Formula, Space group, Theory, Result
monoclinic NbMnLaSrO6, "Pc, no. 7", r2SCAN, calculated band gap 1.75 eV
rhombohedral Sb2Se3, R-3m, r2SCAN+rVV10, magnetic moment 0.00 μB/atom